Computed values

* beta-Si3N4 [P63/m], interstitial Rh, charge +1, spin 1, about S6 symmetry, nucleus: Rh with 6 N at 2.46 Å and 6 Si at 2.81 Å, part of the defect and with the most spin: DD-PBE0 on HSE06 geometries spin-up minus spin-down electron count in the atom's Voronoi cell 1.641 electrons
* HfSiO4 [I41/amd], Si on Hf's site next to Si on Hf's site, charge +2, spin 1, about C1 symmetry, nucleus: Si with 4 O at 1.60 to 1.68 Å, part of the defect, 3.99 Å from the atom with the most spin: DFT-HSE06 spin-up minus spin-down electron count in the atom's Voronoi cell 0.000 electrons
* monoclinic hafnium oxide, defect pair of substitutional Sc on the Hf site and substitutional F on the O site, charge -1, spin 1/2, on the O site with 3 Hf at a mean 2.08 Å, about C1 symmetry, nucleus: Hf with 7 O at 2.04 to 2.26 Å, 5.67 Å from the atom with the most spin: DD-PBE0 on HSE06 geometries spin-up minus spin-down electron count in the atom's Voronoi cell 0.011 electrons
* 4H-SiC [P63mc], Be on Si's site next to interstitial H, 4H polytype, charge 0, spin 1/2, on the quasi-cubic site of Si, about C1 symmetry, nucleus: Si with 4 C at 1.87 to 1.92 Å, 1.87 Å from the atom with the most spin: PBEsol on HSE06 geometries spin-up minus spin-down electron count in the atom's Voronoi cell 0.006 electrons
* m-zirconia, defect pair of substitutional Ti on the Zr site and substitutional La on the Zr site, charge -2, spin 1/2, about C1 symmetry, nucleus: Zr with 7 O at 2.06 to 2.23 Å, 3.27 Å from the atom with the most spin: PBEsol on HSE06 geometries spin-up minus spin-down electron count in the atom's Voronoi cell 0.000 electrons
* HZO [Pc, #7], substitutional Sr on the Hf site, polar orthorhombic phase, Hf and Zr in alternate (001) planes, charge -1, spin 1/2, about C1 symmetry, nucleus: Hf with 7 O at 2.03 to 2.26 Å, 2.08 Å from the atom with the most spin: DD-PBE0 on HSE06 geometries (remark: this charge is never the stable one) spin-up minus spin-down electron count in the atom's Voronoi cell -0.013 electrons
* C [Fd-3m], B on C's site next to interstitial C, charge 0, spin 1/2, about Cs symmetry, nucleus: C with 4 C at 1.35 to 1.54 Å, 1.35 Å from the atom with the most spin: r²SCAN on HSE06 geometries spin-up minus spin-down electron count in the atom's Voronoi cell -0.007 electrons
* zincblende gallium phosphide [F-43m, #216], defect pair of interstitial H and substitutional Te on the P site, charge +1, spin 1/2, about Cs symmetry, nucleus: P with 4 Ga at 2.36 to 2.37 Å, 2.36 Å from the atom with the most spin, mean of 2 alike: DFT-HSE06 (remark: this charge is never the stable one) spin-up minus spin-down electron count in the atom's Voronoi cell 0.038 electrons, atomic s spin population ρ_s (PAW sphere) 0.003 electrons, p contribution to the site's PAW-sphere spin magnetisation 0.015 electrons, N_d↑ − N_d↓ in the atom's PAW sphere 0.002 electrons
* w-aluminum nitride, defect pair of substitutional Sc on the Al site and substitutional Be on the Al site, charge 0, spin 1/2, about C1 symmetry, nucleus: Sc with 4 N at 2.04 to 2.08 Å, part of the defect, 3.78 Å from the atom with the most spin: r²SCAN on HSE06 geometries spin-up minus spin-down electron count in the atom's Voronoi cell -0.001 electrons
* diamond cubic silicon, interstitial Co, charge 0, spin 1/2, about D3d symmetry, nucleus: Si with 4 Si at 2.35 to 2.36 Å, 3.55 Å from the atom with the most spin, mean of 6 alike: PBEsol on HSE06 geometries (remark: not HSE06's ground state; another electronic state than HSE06's; not a gapped ground state in this method) spin-up minus spin-down electron count in the atom's Voronoi cell 0.003 electrons
* hexagonal germanium dioxide, defect pair of substitutional P on the Ge site and substitutional Al on the Ge site, charge +1, spin 1/2, about C1 symmetry, nucleus: Al with 4 O at 1.69 to 1.85 Å, part of the defect, 1.85 Å from the atom with the most spin: DD-PBE0 on HSE06 geometries (remark: HSE06, which gave the structure, may spread the hole too far) spin-up minus spin-down electron count in the atom's Voronoi cell -0.011 electrons
* diamond-cubic germanium, interstitial Ti, at the measured lattice, charge +2, spin 1, about C3v symmetry, nucleus: Ge with 4 Ge at 2.44 to 2.45 Å, 5.02 Å from the atom with the most spin, mean of 3 alike: PBEsol on HSE06 geometries spin-up minus spin-down electron count in the atom's Voronoi cell 0.008 electrons